Calculated properties

Within r2SCAN, Cd₅S₄Se (No. 160) is found to have an atomic volume of 26.0 Å^3/atom.

AlNiCu2 (Pmm2) was studied in PBEsol, where its atomic volume equals 11.6 Å^3/atom.

Within r2SCAN, AlZnPdRh (No. 99) (under uniaxial strain of -1.5% in the [110] direction) is found to have a lowest zone-centre optic mode frequency (negative when imaginary) of 119.7 cm^-1.

Within PBEsol+U, Pb₃CdSe₃Te (No. 160) is found to have an atomic volume of 30.7 Å^3/atom.

Within OFR2, Cu2InAlTe4 (I-4) (remark: doubtful: it includes the strain energy of another functional's geometry) is found to have a ΔHf of -0.33 eV atom⁻¹.

Within r2SCAN, Ag₃Mg₂Ba (No. 191) is found to have an average DOS within approximately ±0.4 eV of the Fermi level of 0.474 states/eV per atom and a highest phonon frequency at q = 0 for the cell used in the calculation of 241.7 cm^-1.

Within rVV10, ZrCrCN (No. 160) (remark: not the ground state) is found to have an atomic volume of 11.0 Å^3/atom.

Within PBEsol, GaVTa (No. 74) ((100) biaxial strain, ε = -1%) is found to have a lowest zone-centre optic mode frequency (negative when imaginary) of 115.4 cm^-1.